Q: What does DFT-HSE06 give for Ag substituting for Ir in Zr3Fe2Ir (space group P4/mmm) (1 in 4)?
A: The density of states N(E) averaged over approximately E$_F$ ± 0.4 eV is 0.531 states/eV per atom, the spin polarisation of the electronic states near the Fermi level is -2.70 %, the net μ$_{spin}$ per cell is 11.13 Bohr magnetons and the maximum spin magnetic moment on a single atom is 2.821 Bohr magnetons.

Task: estimate the DFT (LDA) result for zinc-site gallium (Ga$_{Zn}$) in Ti$_3$Zn$_2$O (space group P4$_1$32) (site fraction 1/8).
Answer: density of states N(E) averaged over approximately E$_F$ ± 0.4 eV 0.807 states/eV per atom

Task: estimate the DFT-PBEsol result for a neutral Pu vacancy (15-fold site) in PuB2C (space group R-3m) (24-atom cell).
Answer: density of states N(E) averaged over approximately E$_F$ ± 0.4 eV 1.182 states/eV per atom, spin polarisation of the electronic states near the Fermi level 76.87 %, net μ$_{spin}$ per cell 21.81 Bohr magnetons and maximum spin magnetic moment on a single atom 4.076 Bohr magnetons

Q: What does mBEEF give for arsenic-site bismuth (Bi$_{As}$) in ordered RhAs$_{0.5}$Sb$_{0.5}$ (space group P2$_1$/c) (12.5% Bi-doped)?
A: The density of states N(E) averaged over approximately E$_F$ ± 0.4 eV is 0.444 states/eV per atom.

Q: What does SCAN+rVV10 give for neutral interstitial boron (B$_{i}$) in Ca$_3$AuIn$_3$Ge$_2$ (space group P31m) (27-atom host supercell)?
A: The density of states N(E) averaged over approximately E$_F$ ± 0.4 eV is 0.287 states/eV per atom.

Q: What does DFT-r2SCAN give for ordered Ba$_2$InTe$_{0.5}$Se$_{3.5}$ (space group P1)?
A: The density of states N(E) averaged over approximately E$_F$ ± 0.4 eV is 0.073 states/eV per atom.

Q: What does DFT-HSE06 give for As substituting for Sn (9-fold site) in Ca2NiSn2 (space group C2/m) (1 in 12)?
A: The density of states N(E) averaged over approximately E$_F$ ± 0.4 eV is 0.374 states/eV per atom.

Task: estimate the DFT-HSE06 result for a neutral N interstitial in CaPdIn5 (space group P4/mmm) (28-atom cell).
Answer: density of states N(E) averaged over approximately E$_F$ ± 0.4 eV 0.318 states/eV per atom

Q: What does rVV10 give for selenium-site arsenic (As$_{Se}$) (site 1 of 3) in ordered Hf$_{0.5}$Zr$_{0.5}$Se$_{1.5}$Te$_{0.5}$ (space group P$\bar{3}$m1) (site fraction 1/18)?
A: The density of states N(E) averaged over approximately E$_F$ ± 0.4 eV is 0.246 states/eV per atom.

Q: What does DFT-r2SCAN give for copper-site silver (Ag$_{Cu}$) in LaCu$_3$O$_4$ (space group Pm$\bar{3}$n) (site fraction 1/12)?
A: The density of states N(E) averaged over approximately E$_F$ ± 0.4 eV is 0.378 states/eV per atom.

Task: estimate the r2SCAN+D3(BJ) result for a neutral vacant platinum site (Va$_{Pt}$) (site 4 of 4) in HfPt$_4$Se$_9$Te (space group P3m1) (45-atom host supercell).
Answer: density of states N(E) averaged over approximately E$_F$ ± 0.4 eV 0.295 states/eV per atom

Task: estimate the DFT-PBEsol result for a neutral Ag-on-Pt antisite in Sc3Pt2Ag3 (space group P31m) (24-atom cell).
Answer: density of states N(E) averaged over approximately E$_F$ ± 0.4 eV 0.590 states/eV per atom